## (11-20) CsLuTe2 surface (space group R-3m, no. 166), t_film = 8.8 Å
EV93 results
E_vac − E_CBM: 1.87 eV

## CoCuO3 (space group R-3), (11-20) surface, 7.2 Å film
HSE06 results
remark: doubtful: it includes the strain energy of another functional's geometry
surface energy γ: -0.16 J/m²

## lanthanum cobalt manganite (space group R-3, no. 148)
r²SCAN results
a: 5.519 Å
lattice parameter c: 13.19 Å

## manganese disilicide (space group I4/mmm, no. 139)
MS0 results
net spin moment: 0.32 Bohr magnetons per atom

## paraelectric barium aluminate, H-on-O substitution (H(O)) (5-fold site), 1/24 substitution
SevenNet-0 (machine-learned potential) results
substitution energy: 4.99 eV

## calcium pyroniobate (space group C2/m, no. 12), Bi-on-Ca substitution (Bi(Ca)), 1/6 substitution
HSE06 results
calculated widest DOS gap near the Fermi level EF: 3.298 eV
calculated occupied-unoccupied gap: 0.478 eV
total spin magnetic moment of the cell: 1 μB
measured: undoped Ca2Nb2O7 (phase not stated): band gap 4.3 eV (powder)

## (110) LiPbRhZr surface (space group F-43m, no. 216), t_film = 11.5 Å
PBEsol results
calculated band gap: 0.00 eV

## GaN4ScY2 (space group C2/m, no. 12), neutral native Y interstitial (Y(i)), supercell size: 32 atoms
HSE06 results
calculated widest DOS gap near the Fermi level EF: 1.476 eV
calculated occupied-unoccupied gap: 0.000 eV